HSE06 hybrid DFT gives the (100) facet of InNbTa (I4mm) (5.2 Å film) an average DOS within approximately ±0.2 eV of the Fermi level of 0.576 states/eV per atom.